ZnB2O4 [I-4]
functional: r2SCAN+U
rigidity modulus: 111 GPa
Young's modulus of elasticity: 282 GPa

LiSrScN2 [P21/c]
functional: r2SCAN
rigidity modulus: 48 GPa
Young's modulus of elasticity: 120 GPa

tetragonal Mo3ReSi8 [P4/mmm]
functional: r2SCAN
rigidity modulus: 180 GPa
Young's modulus of elasticity: 427 GPa

MgIrCu [Imma]
functional: PBEsol
rigidity modulus: 60 GPa
Young's modulus of elasticity: 160 GPa